Calculated properties

conversion of adsorbed CHCHCHCHCH and adsorbed oxygen into adsorbed CHCHCHCHC and adsorbed OH on Ru(10-11) by optB88-vdW//rev-vdW-DF2 (remark: the same calculation in rev-vdW-DF2 missed its lab check) → activation barrier from the separately adsorbed reactants 1.23 eV
stepwise complex formation reaction [IrCl(H2O)5]²⁺ + Cl⁻ ⇌ [IrCl2(H2O)4]⁺ + H2O in aqueous medium by LC-ωPBE-D3(BJ)/SMD//B3LYP-D4 with no outer waters (remark: the same calculation in ωB97M-V/SMD missed its lab check; the method's mean absolute error on like measurements is 8.8 log units; a structure keeps a stray imaginary mode) → log10 of the binding constant at 25 °C 12.2
Ti substituting for Al at the (211) twin boundary in θ-CuAl2, one solute atom per 0.74 nm² by PBEsol (remark: not checked against measurements) → segregation energy from a substitutional site in bulk CuAl2 (negative if bound) (most stable site) -0.57 eV
adsorbate-free (111) surface of CoSi2 with Si/Co/Si as its top three atomic layers, Al atom (bonded to 3 C, and to Si and Co of the surface) of intact adsorbed AlEt3, coverage 0.91 per nm² by r2SCAN ΔSCF on r2SCAN+rVV10 geometries (remark: its lab check passed, but had no case like this; its calibration, in a metal, may not carry over; at best metastable, as a reacted form is lower) → core-level Al 2p3/2 binding energy (from the Fermi level, calibrated to one measured line) 72.47 eV
the reaction Rh(Cp)* + H* → Rh* + CpH* on Si-terminated MnP-type RhSi(011) (axes b < a < c) by harmonic transition-state theory on r2SCAN+rVV10//rev-vdW-DF2 (remark: the same calculation in rev-vdW-DF2 missed its lab check on barriers; the path may rise further; only an estimate, as no saddle converged) → log10 of the forward rate constant in s⁻¹ (200 °C, per site at unit coverages) -13.6, log10 of the forward rate constant in s⁻¹ (300 °C, per site at unit coverages) -9.1, log10 of the forward rate constant in s⁻¹ (400 °C, per site at unit coverages) -6.0, log10 of the backward rate constant in s⁻¹ (300 °C, per site at unit coverages) 1.3
alpha-quartz SiO2, phosphorus at the oxygen position, net spin 1 μB at charge +2 and 2 μB at charge +1, in a metastable form at charge +1 by HISS (remark: it has rearranged away from the named sites; such values missed their lab check) → vertical emission energy if radiative (electron capture at charge +2) 2.51 eV, vertical photoionization energy (electron release from charge +1) 7.95 eV, vertical emission energy if radiative (hole capture at charge +1) 1.03 eV, vertical photoionization energy (hole release from charge +2) 6.47 eV
one added water molecule (whole or as two hydroxyls) in amorphous In-Ga-Zn oxide (In:Ga:Zn = 3:1:1), mean over sites beside voids by HISS (remark: a learned potential made the glass; not checked against measurements, and a related check on crystals missed) → energy as two hydroxyls less that as the whole molecule -0.61 eV
free-standing (-101) slab of monoclinic (P21/c) ZrO2 with 8 cation layers, at -3% biaxial strain, bare by r2SCAN+rVV10 (remark: this method missed its lab check) → change from the bulk in the spacing between cation layers 1 and 2 (counted from the surface, mean of both faces) -7.3 %, change from the bulk in the spacing between cation layers 2 and 3 (counted from the surface, mean of both faces) 1.0 %, change from the bulk in the spacing between cation layers 3 and 4 (counted from the surface, mean of both faces) 1.0 %, change from the bulk in the spacing between cation layers 4 and 5 (counted from the surface, mean of both faces) -0.7 %
Ru_W in a-WSi2, mean over sites by RPBE on r2SCAN geometries (remark: not checked against measurements; a learned potential made the glass; sites were chosen for an easy hop of the host's atom) → binding energy to a neighbouring W vacancy (positive if they attract) 0.19 eV, barrier to hop into a neighbouring W vacancy 2.00 eV, activation energy of the vacancy hop relative to W's own (barrier difference less binding) -0.55 eV
overlayer of NO on Al-terminated RuAl(100), 1.07 nm² cell by rev-vdW-DF2 (remark: the surface itself rearranges; at best metastable in rev-vdW-DF2) → work function (9.3 per nm²) 5.52 eV, mean Bader charge per adsorbate (9.3 per nm²) -2.28 e, work function (10.2 per nm²) 5.52 eV, mean Bader charge per adsorbate (10.2 per nm²) -2.09 e, work function (11.2 per nm²) 5.51 eV, mean Bader charge per adsorbate (11.2 per nm²) -1.94 e
Ge(100)-(2×1), with one OH and one H on each dimer, and every OH on the same side of the row, reaction O-H* + HfCl4 → O-HfCl3* + HCl (first ligand exchange), 1.28 nm² cell by transition-state theory on r2SCAN+rVV10 (remark: this method missed its lab check on barriers) → log10 of the rate constant of crossing the barrier in s⁻¹ (from the adsorbed state, 100 °C) 2.6, log10 of the rate constant of crossing the barrier in s⁻¹ (from the adsorbed state, 200 °C) 4.8, log10 of the rate constant of crossing the barrier in s⁻¹ (from the adsorbed state, 300 °C) 6.2, log10 of the rate constant of crossing the barrier in s⁻¹ (from the adsorbed state, 400 °C) 7.2
the reaction Cu(P(CH3)3)(acac)* → Cu(acac)* + P(CH3)3* on Cu(111), acac: acetylacetonate by harmonic transition-state theory on RPBE//rev-vdW-DF2 → log10 of the backward rate constant in s⁻¹ (300 °C, per site at unit coverages) 3.6, log10 of the reaction probability per collision from the gas (300 °C) -14.2
the gas-phase dissociation MgS → Mg + S by r2SCAN-D4//ωB97X-D3(BJ) (remark: not checked against measurements) → bond dissociation energy at 0 K 2.33 eV
WSi2 (space group I4/mmm), C on Si's site by r2SCAN → relaxation volume (225-site supercell) -3.6 Å³, distance from the defect atom to the nearest Si atom 2.07 Å, displacement of the C defect atom from the center of its site 0.59 Å, Bader charge of the C defect atom -1.34 e
elementary step CH2OH* → HCHO* + H* on the Al-terminated (110) surface of γ-TiAl by harmonic transition-state theory on rev-vdW-DF2 (remark: this method missed its lab check on barriers) → log10 of the forward rate constant in s⁻¹ (200 °C) 9.1, log10 of the forward rate constant in s⁻¹ (300 °C) 9.7, log10 of the forward rate constant in s⁻¹ (400 °C) 10.1, log10 of the backward rate constant in s⁻¹ (300 °C, per site at unit coverages) -3.2
Si(110), with one F on each top Si atom, etch step (*Si)(*SiF)SiF2 + HF(g) → (*Si)SiF3 + *SiHF (HF breaking the Si-Si chain bond; once the site has reacted with 1 F2), 1.25 nm² cell by transition-state theory on rev-vdW-DF2//r2SCAN+rVV10 (remark: r2SCAN+rVV10 missed its lab check on barriers) → log10 of the rate of crossing the barrier in s⁻¹ (from the gas at 1 Torr, per free site, 25 °C) -17.3, log10 of the rate of crossing the barrier in s⁻¹ (from the gas at 1 Torr, per free site, 250 °C) -8.8, log10 of the rate of crossing the barrier in s⁻¹ (from the gas at 1 Torr, per free site, 600 °C) -4.2, log10 of the rate constant of crossing the barrier in s⁻¹ (from the adsorbed state, 25 °C) -11.1, log10 of the rate constant of crossing the barrier in s⁻¹ (from the adsorbed state, 250 °C) -1.4